1. amorphous Si59P25Al16 oxide: r²SCAN+rVV10 (remark: a learned potential made the glass; this method failed its lab check; its conductivities tend to be low) harmonic (Allen-Feldman) thermal conductivity at 100 K 0.427 W/m·K, harmonic (Allen-Feldman) thermal conductivity at 150 K 0.584 W/m·K, harmonic (Allen-Feldman) thermal conductivity at 200 K 0.694 W/m·K, harmonic (Allen-Feldman) thermal conductivity at 250 K 0.774 W/m·K, harmonic (Allen-Feldman) thermal conductivity at 400 K 0.919 W/m·K, harmonic (Allen-Feldman) thermal conductivity at 500 K 0.974 W/m·K
2. melt-quenched amorphous As26In17Se57: r²SCAN+rVV10 (remark: a learned potential made the glass; this method failed its lab check; its conductivities tend to be low) harmonic (Allen-Feldman) thermal conductivity at 600 K 0.176 W/m·K
3. amorphous Hf64Lu36 oxynitride with 50% N: r²SCAN+rVV10 (remark: a learned potential made the glass; this method failed its lab check; its conductivities tend to be low) harmonic (Allen-Feldman) thermal conductivity at 100 K 0.398 W/m·K, harmonic (Allen-Feldman) thermal conductivity at 150 K 0.526 W/m·K, harmonic (Allen-Feldman) thermal conductivity at 200 K 0.624 W/m·K, harmonic (Allen-Feldman) thermal conductivity at 250 K 0.696 W/m·K, harmonic (Allen-Feldman) thermal conductivity at 400 K 0.812 W/m·K, harmonic (Allen-Feldman) thermal conductivity at 500 K 0.848 W/m·K
4. melt-quenched amorphous Si0.71Mg0.29OxNy (N/(N+O) = 0.66): r²SCAN+rVV10 (remark: a learned potential made the glass; this method failed its lab check; its conductivities tend to be low) harmonic (Allen-Feldman) thermal conductivity at 100 K 0.504 W/m·K, harmonic (Allen-Feldman) thermal conductivity at 150 K 0.791 W/m·K, harmonic (Allen-Feldman) thermal conductivity at 200 K 1.01 W/m·K, harmonic (Allen-Feldman) thermal conductivity at 250 K 1.16 W/m·K, harmonic (Allen-Feldman) thermal conductivity at 400 K 1.43 W/m·K, harmonic (Allen-Feldman) thermal conductivity at 500 K 1.52 W/m·K